{"compound": "SrHfSb2", "space_group": "R-3m", "method": "r²SCAN", "shear modulus G [GPa]": 34, "Young's modulus of elasticity [GPa]": 85}
{"compound": "AgPtO3", "space_group": "Cmmm", "method": "r²SCAN", "shear modulus G [GPa]": 48, "Young's modulus of elasticity [GPa]": 133}